First-principles data

BiSb$_3$Se$_5$S (Pm, no. 6) by rev-vdW-DF2 → crystallographic density D$_x$ 6.134 g/cm3, average nearest-neighbor distance ⟨d$_{NN}$⟩ 2.812 Å, cell length a 7.041 Å, b lattice parameter 4.061 Å, c 19.11 Å, lattice angle β of the conventional cell 97.14 degrees
ZnCd$_3$Se$_2$STe (Pm, no. 6) by r2SCAN → crystallographic density D$_x$ 5.388 g/cm3, average nearest-neighbor distance ⟨d$_{NN}$⟩ 2.532 Å, cell length a 6.043 Å, b lattice parameter 4.269 Å, c 8.602 Å, lattice angle β of the conventional cell 90.34 degrees